Calculated properties

jacobsite (MnFe₂O₄) by r²SCAN+U -> largest atom-resolved magnetic moment 3.99 Bohr magnetons, μ_0M_s 0.75 T, energy gain of the FM state over the most stable alternative spin configuration -170 meV per magnetic atom [measured: ordered moment = 4.6 μB (spinel, for Mn, 4.2 K, tetrahedral A site, neutron diffraction), saturation magnetisation = 0.515 T (spinel, 290 K)]
Ca6Mg2Cd in P-62m by r²SCAN+rVV10 -> largest atom-resolved magnetic moment 0.08 Bohr magnetons, μ_0M_s 0.01 T, magnitude of the spin polarization at the Fermi level 19 %
HfZr₂O₆ in Pnnm, #58 by r2SCAN meta-GGA -> cell volume per atom 12.8 Å³ per atom
Na₂Au₃Zn in R-3m, #166 by r²SCAN+rVV10 -> ΔE_f -0.35 eV per atom
Sr₄OF₆ in P4₂/nmc, #137 by r2SCAN meta-GGA -> total magnetic moment per atom 0.00 μB per atom
half-Heusler FeTiTe by r2SCAN meta-GGA -> cell volume per atom 16.6 Å³ per atom
TbMgGa3 in Cmcm, (010) surface by r2SCAN meta-GGA -> WF 3.87 eV
MnGeO₃ in C2/c, #15 by r²SCAN+U -> K_0 116 GPa
InGa₂Sb₃ in Cc, #9 by HSE06 hybrid DFT -> computed E_g^dir 0.65 eV, computed fundamental gap including spin–orbit effects 0.40 eV
NiPd15B8 in Cm, dilute Ni solute by r2SCAN meta-GGA -> dopant solution energy 0.12 eV, dissolution energy per dopant atom at saturation 0.55 eV, solute misfit volume ΔV -4.2 Å³, dopant–vacancy binding energy -0.18 eV
K₃GeTe₃ in C2/c, #15 by r²SCAN+rVV10 -> theoretical density 3.70 g/cm3, E_hull (compound itself excluded from the hull) -48 meV/atom, energy of cohesion 3.00 eV per atom
Ca2ZrO4 in Pbam by r²SCAN+rVV10 -> cell volume per atom 13.1 Å³ per atom
monoclinic ZrO₂ in P2₁/c, #14, H in an interstitial position by the study of a defect in HSE06 (with r²SCAN's lattice and size correction) -> HSE06 defect acceptor level above the VBM 4.02 eV, deepest defect level from the nearest band edge (HSE06) 1.23 eV, H_i donor depth below the CBM, calculated with the HSE06 hybrid functional 1.23 eV, E_f(H_i⁺, E_F = E_VBM) from HSE06 referenced to H₂(g) -2.03 eV
(331)-oriented TaW₅ surface in Cmmm, #65 by r2SCAN meta-GGA -> WF 4.22 eV
Zr₃GeSi in Cmmm, #65 by r2SCAN meta-GGA -> total magnetic moment per atom 0.00 μB per atom
(112)-oriented ThAl₁₂ surface in I4/mmm, #139 by r2SCAN meta-GGA -> E_surf 1.05 J/m^2
FeCo₇ in Fm-3m, #225, H in an interstitial position by r2SCAN meta-GGA -> H binding energy (one added atom) -0.30 eV, effective volume of one added hydrogen atom 2.1 Å³, change in total magnetic moment of the cell on adding one H atom -0.19 Bohr magnetons, decrease in total magnetic moment on adding one H atom 0.19 Bohr magnetons
Pd₅Ga₃ in Pbam, #55 by GGA-PBEsol -> theoretical density 10.76 g/cm3, E_hull (compound itself excluded from the hull) 9 meV/atom, DOS at E_F 0.42 per eV per atom
(001)-oriented Ti₄NbN₄ surface in I4/m, #87 by r2SCAN meta-GGA (remark: on (001), next to Ti) -> r2SCAN E_act for NH₃_ads dissociation 1.04 eV, r2SCAN E_act for surface dissociation of NH₃ (gas-phase initial state) 0.18 eV, NH₃ dissociation TS energy (r2SCAN) 0.184 eV
Na₂CuAs in Cmcm, #63 by r²SCAN+rVV10 -> total magnetic moment per atom 0.00 μB per atom
(11-20)-oriented Mn₃Co₃Ga₂ surface in R3m, #160 by r2SCAN meta-GGA -> r²SCAN ΔE_ads(F) -1.22 eV
Mg14Ag13 in Pm-3m by r2SCAN meta-GGA -> theoretical density 5.90 g/cm3, E_hull (compound itself excluded from the hull) 2 meV/atom, energy of cohesion 2.47 eV per atom, DOS at E_F 0.28 per eV per atom
(11-20)-oriented NiAuSn₂ surface in P-3m1, #164, spin-paired calculation by DFT-LDA -> WF 4.83 eV
V in Pm-3n by r2SCAN meta-GGA -> total magnetic moment per atom 0.00 μB per atom